Simulation summary

Q: What does r²SCAN+rVV10 give for HfCl4 adsorbed at the hydroxylated (111) facet of bixbyite-structured In2O3 bearing 3.4 bridging OH groups per nm² (intact molecule, surface coverage 0.56 nm^-2) (remark: at best metastable, as a reacted form is lower in r2SCAN+rVV10; a bond of the surface opens)?
A: The shortest bond from adsorbate Cl to surface In is 2.68 Å, the shortest bond from adsorbate Hf to surface O is 2.02 Å, the smallest H-acceptor separation among surface-donated O-H···Cl hydrogen bonds is 2.47 Å and the maximum adsorption-induced Hf–Cl bond length change is 0.254 Å.

Task: estimate the r²SCAN+rVV10 result for TiCl4 adsorbed on a clean amorphous InGaZnO4 surface (intact molecule, surface coverage 0.86 nm^-2) (remark: one small patch, and a learned potential made the glass).
Answer: shortest bond from adsorbate Cl to surface In 2.54 Å, shortest bond from adsorbate Cl to surface Ga 2.54 Å, shortest bond from adsorbate Cl to surface Zn 2.27 Å, shortest bond from adsorbate Ti to surface O 1.86 Å and maximum adsorption-induced Ti–Cl bond length change 0.370 Å